Computed values

| Compound | Symmetry | Case | Method | Remark | Surface energy [J/m2] |
|---|---|---|---|---|---|
| (112̄0) IrRu₃ surface | P6̄m2, hexagonal | slab thickness = 5.4 Å | HSE | doubtful: it includes the strain energy of another functional's geometry | 3.7 |